Simulation summary

When monoclinic (P21/c) HfO2 with Ba on 3.12% of the cation sites and compensating vacancies on 1.56% of the O sites (clamped to the polar phase's (001) plane at -3% biaxial strain, in its own lowest orientation, one quasi-random Hf31BaO63 cell) is calculated with r2SCAN+rVV10 (remark: not checked against measurements), the direction-averaged clamped-strain static permittivity is 16.6, the static κ normal to the film at fixed strain, long axis out-of-plane, 2-fold axis in-plane is 15.0, the tr(ε∞)/3 is 4.63, the lowest principal low-frequency permittivity at constant strain, electronic plus ionic is 14.3, the intermediate principal value of the clamped static dielectric tensor is 17.4 and the highest principal static relative permittivity at constant strain is 18.1.

We ran ωB97X-D3(BJ) on gaseous MoCp(OMe)⁻ (doublet, anion of: (cyclopentadienyl)(methoxo)molybdenum) and found that its length of the shortest bond between central Mo and ligand C is 2.177 Å, its longest Mo–C distance from the central atom to a ligand is 2.346 Å, its Mo–O interatomic distance is 1.898 Å and its angle subtended at Mo by the cyclopentadienyl ring centre and the O atom is 174 degrees.

We ran PBEsol ΔSCF on r2SCAN+rVV10 geometries on a surface O atom (bonded to H and Si, and to Y of the adsorbate; donating an H bond to Cl; 0.1 Å above the adsorbate-free surface's top heavy atom) beside the adsorbed product of the step Y-O-H* + HfCl4 → Y-O-HfCl3* + HCl (earlier: YCp3 binds at O-H and loses Cp as CpH, then H2O replaces the grafted group's Cp with OH, releasing CpH (twice)) on (101)-oriented α-cristobalite SiO₂ with a single-silanol surface concentration of 4.9 × 10¹⁴ cm⁻² (surface coverage 0.61 nm⁻²) (remark: its lab check passed, but had no case like this; one OH had gained or lost an atom beforehand, which the equation doesn't show; the product may have lower forms) and found that its O 1s core ionization energy (relative to the vacuum level of the surface with no adsorbate, calibrated using one experimental peak) is 539.03 eV and its XPS chemical shift of O 1s from the substrate component is 1.09 eV.

We ran rev-vdW-DF2//r2SCAN+rVV10 on NH3 adsorbed on β-Si3N4(0001) with 6.0 OH and 6.0 NH per nm² (coverage 0.67 per nm², intact) (remark: not checked against measurements; the surface is metastable, as it has a lower form) and found that its adsorption energy, negative when adsorption is favourable is -0.66 eV.

We ran RPBE on rescaled r2SCAN geometries on interstitial O in RuAl (Pm-3m) (most stable site, O next to 2 Al and 4 Ru, O taken from O2 gas) (remark: not checked against measurements) and found that its solution energy without ZPE correction is -0.28 eV and its energy of dissolution (r2SCAN ZPVE included) is -0.23 eV.

We ran rev-vdW-DF2 on the transfer of N(CH₃)₂ from adsorbed Al(N(CH₃)₂)(Me-amd) onto the Al/Sc-terminated Al₃Sc(111) surface to leave adsorbed Al(Me-amd) (Me-amd: N,N'-dimethylacetamidinate) (remark: this method missed its lab check) and found that its Ea from the adsorbed reactant is 1.14 eV.

We ran LAK on r2SCAN geometries on a Ga atom (neighbours O at 1.83, 1.85, 1.86 and 1.88 Å; nearest metal Ga at 2.94 Å; 3.86 Å from the defect) at an O vacancy holding two H (charge +1; as one H on metal and a hydroxyl; the missing O was bonded to 3 Ga; nearest metals Ga at 1.9 Å, Ga at 1.9 Å, Ga at 2.5 Å, Ga at 3.3 Å and Ga at 3.5 Å) in Ga₂O₃ with an amorphous structure (remark: not checked against measurements; a learned potential made the glass; the isotropic part lacks core polarization; this form is never the stable one in HSE06) and found that its Ga-69 isotropic HFCC is 98.0 MHz, its smallest-magnitude ⁶⁹Ga A-tensor principal value is 94.0 MHz, its principal value of A(⁶⁹Ga) with the second-largest magnitude is 94.0 MHz and its gallium-69 principal hyperfine parameter A of largest magnitude is 105 MHz.

We ran PBE0-D3(BJ)//ωB97X-D3(BJ) on the gas-phase dissociation acac → CH3CCHC(O)CH3 + O (parent molecule: the neutral radical of the acetylacetonato ligand) (remark: not checked against measurements) and found that its bond strength (BDE, 0 K) is 5.43 eV.

When the dissociation of adsorbed RuF₅ into adsorbed RuF₄ and F on Ru(0001) is calculated with harmonic transition-state theory on rev-vdW-DF2 (remark: this method missed its lab check on barriers), the log10 k_fwd (s⁻¹) at 200 °C is 10.3, the log10 k_fwd (s⁻¹) at 300 °C is 10.8, the log10 k_fwd (s⁻¹) at 400 °C is 11.2, the log₁₀(k_−1/s⁻¹), reverse step, per site with θ = 1 for each reacting adsorbate, T = 300 °C is 6.7 and the log10 of the reaction probability per incident gas molecule at 300 °C is 0.0.

When an O vacancy holding one H (charge 0; as H on metal; the missing O was bonded to 1 Ga and 3 Zn; nearest metals Zn at 1.7 Å, Ga at 1.8 Å, Zn at 2.0 Å, In at 3.2 Å and Ga at 3.5 Å) in amorphous In-Ga-Zn oxide (In:Ga:Zn = 3:2:1) is calculated with DFT (r2SCAN) (remark: not checked against measurements; a learned potential made the glass; this form is never the stable one in HSE06), the RMS field spread σB of the whole In, Ga and H EPR hyperfine pattern about its center of gravity is 64.7 mT, the rms EPR linewidth ΔB_rms (whole pattern, In, Ga and H hyperfine structure, top-contributing nucleus left out) is 7.4 mT and the fractional spin participation ratio in a supercell of approximately 170 atoms is 0.042.

When an atomic oxygen adsorbate layer on the Sc/Si-terminated ScSi(010) slab (bulk cell with c < a < b) (surface cell area 1.16 nm²) is calculated with optB88-vdW//rev-vdW-DF2 (remark: not checked against measurements; the surface itself rearranges; the program warned about an electronic state), the E_f per adsorbate at 14.6 nm⁻² (average, referenced to O₂(g)) is -4.41 eV.

When the surface reaction MoO(N(CH₃)₂)(ads) → Mo(N(CH₃)₂)(ads) + O(ads) on Mo(110) is calculated with r2SCAN+rVV10//rev-vdW-DF2 (remark: the same calculation in rev-vdW-DF2 missed its lab check; no saddle, as the path falls straight to the products), the top of the proposed energy profile, referenced to the adsorbed reactant is 0.42 eV.

We ran r2SCAN+rVV10 on single potassium adatom on suspended monolayer WS₂ (1H polytype) without defects (at the transition state for crossing the sheet) and found that its vertical distance from the sheet midplane is 0.00 Å, its net Bader charge of K is 0.57 e, its Hirshfeld moment on K is 0.05 μ_B, its total spin magnetic moment is 1 μ_B, its shortest K-W distance is 2.26 Å and its shortest K-S distance is 2.54 Å.

We ran ωB97M-V without VV10//ωB97X-D3(BJ) on gaseous OsMe2 (name: dimethylosmium) (remark: not checked against measurements) and found that its rotationally averaged electronic polarisability in the static limit is 11.5 Å^3.

We ran CCSD(T)//ωB97X-D3(BJ) on the gas-phase dissociative electron attachment e⁻ + tBuCl → CH3CClCH3⁻ + CH3 (parent molecule: tert-butyl chloride) (remark: not checked against measurements) and found that its reaction threshold energy from thermochemistry at 0 K is 3.14 eV.

When an O atom (bonded to 1 In, 1 Ga and 3 Zn; to 1 In, 1 Ga and 2 Zn without the defect; 3.93 Å from the defect) at an O vacancy (charge 0; the missing O was bonded to 1 In, 1 Ga and 2 Zn; nearest metals Zn at 1.6 Å, In at 1.9 Å, Zn at 2.3 Å, Ga at 2.5 Å and Zn at 3.2 Å) in amorphous multicomponent oxide with In, Ga and Zn cations in a mole ratio of 1:1:2 is calculated with HSE06 on r2SCAN geometries (remark: such values missed their lab check; a learned potential made the glass; it may ionize in a larger cell; includes a lasting rearrangement of the glass), the ¹⁷O quadrupolar coupling constant C_Q is -1.98 MHz.

We ran ωB97M-V/C-PCM//B3LYP-D4 on the aqueous cleavage of the Si-Si bond of Si(BH3⁻)(SiH3)(OH)-SiH3 (a cluster model of silicon with boron) by water (extra explicit H2O: 3, medium: pure water, mechanism: direct with no adduct) (remark: this method missed its lab check; in ωB97M-V/SMD it lies below a neighboring minimum, so is no barrier from that side) and found that its Gibbs free energy of TS2 (2 H transfers) relative to the separated reactants at 25 °C is 86.2 kJ/mol.

We ran HISS on an O vacancy near the interface of amorphous HfO2 on amorphous InGaZn4O7 (6.7 Å into the amorphous InGaZn4O7 from interface 1, total charge 0, reaction: the O vacancy + H2 → 2 H on its cations) (remark: one path at one site in one model; not checked against measurements) and found that its activation energy of the forward reaction is 1.48 eV, its energy of the transition state relative to the final state is 0.79 eV and its energy difference between final and initial states, E_f − Ei is 0.69 eV.

We ran optB88-vdW//rev-vdW-DF2 on the surface reaction IrH* → Ir* + H* on the Al/Ir-terminated IrAl(110) surface (remark: this method puts whole depositions too far uphill) and found that its ΔE_rxn (species adsorbed separately) is -0.09 eV.

We ran ωB97X-D3(BJ) on gaseous Fe(CO)3(SMe2)⁻ (doublet, anion of: tricarbonyl(dimethyl sulfide)iron) and found that its zero-point energy is 2.776 eV.

We ran B2GP-PLYP-D3(BJ)//ωB97X-D3(BJ) on the gas-phase dissociative ionization e⁻ + ZrCl2(OiPr) → ZrCl(OiPr)⁺ + Cl + 2 e⁻ (remark: not checked against measurements) and found that its reaction threshold energy from thermochemistry at 0 K is 11.67 eV.

When the gas-phase dissociative electron attachment e⁻ + Si(NEt2)2 → Si(NEt2) + NEt2⁻ is calculated with ωB97M-V//ωB97X-D3(BJ) (remark: not checked against measurements), the reaction threshold energy from thermochemistry at 0 K is 2.87 eV.

When a Zn atom (bonded to 4 O at 1.92 to 2.06 Å) in amorphous In-Ga-Zn oxide (In:Ga:Zn = 4:2:3) (defect-free, quenched sample 3) is calculated with r2SCAN with semicore states (remark: such values missed their lab check; a learned potential made the glass), the ⁶⁷Zn quadrupole coupling constant (C_Q) is 19.8 MHz.

When a free-standing (011) slab of polar orthorhombic (Pca21) HfO₂ with 8 cation layers (polarization along c, 2 OH⁻ adsorbed on the positive surface and 2 H⁺ on the negative surface per 37 Å² cell) is calculated with r2SCAN on r2SCAN+rVV10 geometries (remark: not checked against measurements; includes the effect of the field from its faces' net charge; it may have no barrier to the lower form; rough, as the bare film leaves this phase; only metastable), the ΔE_rxn per pair of charges added to the faces (clean-slab reference, H₂O consumed, exothermic if negative) is -0.826 eV.